First-principles data

monoclinic ZrO2 (P21/c), Ru on Zr's site, charge +2, spin 1, about C1 symmetry, nucleus: O with 1 Ru at 1.90 Å and 2 Zr at 2.21 to 2.22 Å, 1.9 Å from the atom with the most spin
functional: HSE06 hybrid DFT
remark: the ground state is unsure
isotropic hyperfine parameter a for ¹⁷O: -8.51 MHz
¹⁷O anisotropic HFCC A_aniso (A∥ = A_iso + 2A_aniso): -13.9 MHz
¹⁷O quadrupolar coupling constant CQ: -6.65 MHz
ηQ: 0.42
Voronoi atomic spin population ρ: 0.216 electrons
atomic s spin population ρs (PAW sphere): 0.003 electrons

β-gallium oxide, complex of an O vacancy and S on the O site, charge +1, spin 1/2, on the O site with 3 Ga at a mean 1.91 Å and the O site with 3 Ga at a mean 1.91 Å, about C1 symmetry, nucleus: O with 3 Ga at 1.84 to 1.95 Å, 1.86 Å from the atom with the most spin
functional: r2SCAN on HSE06 geometries
remark: this charge is never the stable one; in a test radical the isotropic part was over 25% off the all-electron value
isotropic hyperfine parameter a for ¹⁷O: -58.1 MHz
¹⁷O anisotropic HFCC A_aniso (A∥ = A_iso + 2A_aniso): -11.2 MHz

monoclinic hafnium oxide (P21/c), Rh interstitial, charge +2, spin 1/2, about Ci symmetry, nucleus: O with 3 Hf at 2.04 to 2.12 Å, 4.99 Å from the atom with the most spin, mean of 2 alike
functional: HSE06 hybrid DFT
isotropic hyperfine parameter a for ¹⁷O: -0.93 MHz
¹⁷O anisotropic HFCC A_aniso (A∥ = A_iso + 2A_aniso): -0.59 MHz
¹⁷O quadrupolar coupling constant CQ: -0.79 MHz
ηQ: 0.82
Voronoi atomic spin population ρ: 0.003 electrons
atomic p spin population ρp (PAW sphere): 0.002 electrons

corundum (alumina), complex of N on the O site and Hf on the Al site, charge -1, spin 1/2, about C1 symmetry, nucleus: O with 3 Al at 1.81 to 1.94 Å and 1 Hf at 2.07 Å, 2.07 Å from the atom with the most spin
functional: HSE06 hybrid DFT
isotropic hyperfine parameter a for ¹⁷O: 2.63 MHz
¹⁷O anisotropic HFCC A_aniso (A∥ = A_iso + 2A_aniso): -6.89 MHz
¹⁷O quadrupolar coupling constant CQ: 2.13 MHz
ηQ: 0.52
Voronoi atomic spin population ρ: 0.077 electrons
atomic p spin population ρp (PAW sphere): 0.016 electrons

cubic Y2O3 (Ia-3), Ge on Y's site next to Zr on Y's site, charge +1, spin 1/2, on the Y site with 6 O at a mean 2.28 Å and the Y site with 6 O at a mean 2.28 Å, about C1 symmetry, nucleus: O with 1 Zr at 2.00 Å and 2 Y at 2.21 to 2.30 Å, 3.04 Å from the atom with the most spin
functional: PBEsol on HSE06 geometries
remark: this charge is never the stable one
isotropic hyperfine parameter a for ¹⁷O: -25.7 MHz
¹⁷O anisotropic HFCC A_aniso (A∥ = A_iso + 2A_aniso): -5.55 MHz
Voronoi atomic spin population ρ: 0.053 electrons

HfZrO4 (Pc), Al on Zr's site next to Si on Hf's site, polar orthorhombic phase, Hf and Zr in alternate (001) planes, charge 0, spin 1/2, about C1 symmetry, nucleus: O with 1 Si at 1.79 Å, 1 Zr at 2.50 Å and 1 Hf at 2.74 Å, with the most spin
functional: HSE06 hybrid DFT
remark: a lower, rearranged state exists
isotropic hyperfine parameter a for ¹⁷O: -50.3 MHz
¹⁷O anisotropic HFCC A_aniso (A∥ = A_iso + 2A_aniso): -114 MHz
¹⁷O quadrupolar coupling constant CQ: -11.3 MHz
ηQ: 0.71
Voronoi atomic spin population ρ: 0.736 electrons
atomic s spin population ρs (PAW sphere): 0.012 electrons

rutile germanium dioxide, complex of N on the O site and N on the O site, charge 0, spin 1, about C2h symmetry, nucleus: O with 3 Ge at 1.88 to 1.91 Å, 2.68 Å from the atom with the most spin, mean of 4 alike
functional: DD-PBE0 on HSE06 geometries
isotropic hyperfine parameter a for ¹⁷O: -4.24 MHz
¹⁷O anisotropic HFCC A_aniso (A∥ = A_iso + 2A_aniso): -2.38 MHz
¹⁷O quadrupolar coupling constant CQ: 7.59 MHz
Voronoi atomic spin population ρ: 0.030 electrons

hexagonal lanthanum oxide (P-3m1), Ni on the La site, charge -2, spin 1/2, about C1 symmetry, nucleus: O with 1 Ni at 1.94 Å and 3 La at 2.37 to 2.43 Å, 1.94 Å from the atom with the most spin, mean of 2 alike
functional: HSE06 hybrid DFT
isotropic hyperfine parameter a for ¹⁷O: -3.85 MHz
¹⁷O anisotropic HFCC A_aniso (A∥ = A_iso + 2A_aniso): -2.64 MHz
¹⁷O quadrupolar coupling constant CQ: -2.55 MHz
ηQ: 0.36
Voronoi atomic spin population ρ: 0.004 electrons